Simulation summary

When an In atom (with a share of the trapped electrons; neighbours O at 2.19, 2.19, 2.25, 2.25 and 2.28 Å; nearest metal Zn at 3.01 Å; 3.05 Å from the defect) at interstitial H (charge -1; as a hydroxyl; nearest metals Ga at 2.3 Å, Zn at 2.4 Å, Zn at 2.7 Å, Zn at 2.8 Å and In at 3.0 Å) in amorphous indium gallium zinc oxide with an atomic ratio of In:Ga:Zn = 1:3:6 is calculated with LAK ΔSCF on r2SCAN geometries (remark: not checked against measurements; a learned potential made the glass; metals trap two of the electrons, and in HSE06 such forms are almost never as stable as charge +1; without the cell's charged background, about 0.2 eV higher per unit of positive charge), the In 3d XPS binding energy shift vs. the mean over In atoms in the defect-free film is -0.40 eV. We ran PBEsol ΔSCF on HSE06 geometries on an In atom (bonded to 5 O at 2.05 to 2.20 Å; 5.2 Å into the amorphous In3GaZn2O8 from the interface) in a stack of bilayer of a-HfO2 on top of a-In3GaZn2O8 (remark: atoms' shifts narrowly missed their lab check; one small model of the interface) and found that its In 3d core-electron binding energy shift (ΔCEBE), with the a-In3GaZn2O8 interior average set to zero is -0.09 eV, its initial-state (IS) term of the In 3d core-level shift (CLS) with the mean line inside the amorphous In3GaZn2O8 taken as zero is -0.09 eV and its final-state term of ΔE_B(In 3d) relative to the mean line inside the a-In3GaZn2O8 is 0.00 eV. We ran r2SCAN ΔSCF on an In atom (neighbours O at 2.08, 2.08, 2.12, 2.24, 2.28 and 2.39 Å; nearest metal Ga at 3.01 Å) in low-density amorphous InGaZnO4 (4.75 g/cm³) (quenched sample no. 2, free of defects) (remark: not checked against measurements; a learned potential made the glass) and found that its In 3d XPS binding energy shift vs. the mean over In atoms in the defect-free film is -0.51 eV. We ran HSE06 ΔSCF on r2SCAN geometries on a Ga–H defect pair (Ga_In–H_i) in bixbyite indium(III) oxide (Ia-3) (charge +1, on the In site with 6 O at 2.13 to 2.23 Å, atom: In with 6 O at 2.16 to 2.21 Å, 2.3 Å from the defect) (remark: such values missed their lab check, which had only other elements) and found that its In 3d core-level shift relative to the same site in the perfect crystal is 0.58 eV and its In 3d XPS chemical shift vs. the mean of all indium sites in the defect-free crystal is 0.60 eV. When an In atom (with a share of the trapped electrons; neighbours O at 2.22, 2.33 and 2.38 Å; nearest metal Zn at 3.20 Å; 1.74 Å from the defect) at an O vacancy (charge 0; the missing O was bonded to 2 In and 1 Zn; nearest metals In at 1.7 Å, Zn at 2.0 Å, In at 2.2 Å, In at 3.1 Å and Zn at 3.8 Å) in a-InZnO (In:Zn = 1:1) is calculated with HSE06 ΔSCF on r2SCAN geometries (remark: not checked against measurements; a learned potential made the glass), the In 3d XPS binding energy shift vs. the mean over In atoms in the defect-free film is -0.18 eV. When C on Si's site next to In on Si's site in diamond cubic Si (Fd-3m) (charge -1, atom: In with 1 C at 2.31 Å and 3 Si at 2.56 Å, part of the defect) is calculated with r2SCAN ΔSCF (remark: such values missed their lab check, which had only other elements; one k-point can split like atoms by about 0.3 eV), the In 3d BE shift referenced to the indium-on-silicon defect with charge -1 is 0.37 eV, the initial-state term of ΔE_B(In 3d) (reference: In on the Si site, defect charge -1) is 0.23 eV and the core-hole screening contribution to the In 3d binding-energy shift with respect to substitutional In_Si with charge -1 is 0.14 eV. When an In atom (with a share of the trapped electrons; neighbours O at 2.10, 2.19, 2.22 and 2.34 Å; nearest metal In at 2.81 Å; 3.29 Å from the defect) at interstitial H (charge -1; as a hydroxyl; nearest metals In at 2.6 Å, In at 2.7 Å, In at 3.0 Å, In at 3.0 Å and In at 3.1 Å) in amorphous indium gallium zinc oxide with an atomic ratio of In:Ga:Zn = 3:1:2 is calculated with HSE06 ΔSCF on r2SCAN geometries (remark: not checked against measurements; a learned potential made the glass; the structure isn't a minimum in HSE06; it may ionize in a larger cell; metals trap two of the electrons, and in HSE06 such forms are almost never as stable as charge +1; includes a lasting rearrangement of the glass; without the cell's charged background, about 0.2 eV higher per unit of positive charge), the In 3d XPS binding energy shift vs. the mean over In atoms in the defect-free film is -0.83 eV. We ran PBEsol ΔSCF on HSE06 geometries on an In atom (bonded to 5 O at 2.05 to 2.26 Å; 2.8 Å from the defect's centre; 2.4 Å into the amorphous In2O3 from the interface) at an O vacancy with added NH (charge +4; 1.3 Å into the amorphous In2O3 from the interface) in a stack of bilayer of a-HfO2 on top of a-In2O3 (remark: atoms' shifts narrowly missed their lab check; one small model of the interface; includes a wider rearrangement of the stack; atoms move off their sites; the passivant doesn't stay bonded at the defect) and found that its In 3d BE shift (reference: mean peak position inside the amorphous In2O3, defect absent) is 0.42 eV, its initial-state contribution to the In 3d core-level shift relative to the mean line position inside defect-free amorphous In2O3 is 0.50 eV and its screening contribution to the In 3d binding-energy shift with respect to the average inside the a-In2O3 without the defect is -0.08 eV. When an In atom (neighbours O at 2.05, 2.14, 2.17, 2.32, 2.42 and 2.42 Å; nearest metal Zn at 3.19 Å; 2.65 Å from the defect) at interstitial H (charge +1; as a hydroxyl; nearest metals In at 2.6 Å, In at 2.7 Å, In at 2.7 Å, Zn at 2.8 Å and Ga at 3.2 Å) in amorphous indium gallium zinc oxide with an atomic ratio of In:Ga:Zn = 2:1:1 is calculated with HSE06 ΔSCF on r2SCAN geometries (remark: not checked against measurements; a learned potential made the glass; without the cell's charged background, about 0.2 eV higher per unit of positive charge), the In 3d XPS binding energy shift vs. the mean over In atoms in the defect-free film is 0.68 eV. We ran r2SCAN ΔSCF on HSE06 geometries on an In atom (bonded to 4 O at 2.01 to 2.18 Å; 2.4 Å from the defect's centre; 1.5 Å into the amorphous InGaZnO4 from the interface) at an O vacancy with added F (charge +1; 2.6 Å into the amorphous InGaZnO4 from the interface) in a stack of bilayer of a-HfO2 on top of a-InGaZnO4 (remark: atoms' shifts narrowly missed their lab check; one small model of the interface; includes a wider rearrangement of the stack) and found that its In 3d BE shift (reference: mean peak position inside the amorphous InGaZnO4, defect absent) is 0.21 eV. We ran HSE06 ΔSCF on r2SCAN geometries on an In atom (neighbours O at 2.05, 2.16, 2.16, 2.21 and 2.38 Å; nearest metal Zn at 3.19 Å; 2.38 Å from the defect) at an O vacancy (charge +2; the missing O was bonded to 3 In and 1 Ga; nearest metals In at 2.0 Å, In at 2.4 Å, In at 2.7 Å, Ga at 2.9 Å and In at 3.2 Å) in amorphous indium gallium zinc oxide with an atomic ratio of In:Ga:Zn = 4:2:3 (remark: not checked against measurements; a learned potential made the glass; without the cell's charged background, about 0.2 eV higher per unit of positive charge) and found that its In 3d XPS binding energy shift vs. the mean over In atoms in the defect-free film is 0.54 eV. We ran r2SCAN ΔSCF on an In atom (neighbours O at 2.13, 2.14, 2.16, 2.22 and 2.25 Å; H at 1.87 Å; nearest metal Ga at 3.07 Å; 1.87 Å from the defect) at interstitial H (charge -1; as H on metal; nearest metals In at 1.9 Å, In at 2.0 Å, In at 2.8 Å, In at 3.1 Å and In at 3.4 Å) in amorphous indium gallium zinc oxide with an atomic ratio of In:Ga:Zn = 2:2:1 (remark: not checked against measurements; a learned potential made the glass; usually not the lowest form at this charge; without the cell's charged background, about 0.2 eV higher per unit of positive charge) and found that its In 3d XPS binding energy shift vs. the mean over In atoms in the defect-free film is -0.57 eV.